Calculated properties

hexagonal TaWS4 (space group P-6m2, no. 187), neutral V_W defect, 24 atoms/cell
functional: rev-vdW-DF2
mean outward shift of the defect site's first shell of neighbours: 0.044 Å
largest shift of a host atom: 0.086 Å

β-Ge3N4 (space group P63/m), Si substituting for Ge, 1 in 12
functional: HSE06@PBE
computed gap between filled and empty levels: 3.844 eV

monoclinic Na3InCo2O6 (space group C2/m, no. 12)
functional: GGA-PBEsol
bulk modulus: 128 GPa

zinc-blende gallium nitride(110) surface, slab thickness = 9.5 Å
functional: PBE0@PBE
ionization energy: 6.93 eV
expt.: GaN (P63mc): ionisation energy = 7.5 eV (p-type; sum of electron affinity and band gap)

tetragonal ordered In0.2Ga0.8As (space group I-4, no. 82)
functional: GGA-PBEsol
volume: 23.9 Å³/atom

In2SeS, sheet
functional: GGA-PBEsol
computed band gap: 1.78 eV

rhombohedral SnBiSbTe4 (space group R3m, no. 160), neutral V_Te defect (next to 3 Bi and 3 Sn), pure-element reservoirs, 28-atom supercell
functional: vdW-DF-C09
remark: doubtful: it includes the strain energy of another functional's geometry
formation energy: 2.13 eV

rhombohedral RuNi(10-10) surface (space group R-3m, no. 166), slab thickness = 5.3 Å
functional: GGA-PBE
density of states within about 0.2 eV of the Fermi level: 2.007 states/eV per atom